Compound, Symmetry, Functional, Length of lattice vector a [Å], Cell parameter along the b axis [Å], c [Å], Volumetric mass density [g/cm3], Mean nearest-neighbour distance [Å], Lattice parameter β (conventional cell) [deg]
PbSn4Se5, C2/m, r2SCAN meta-GGA, 14.19, 4.278, 10.48, 6.456, 3.002, 119.5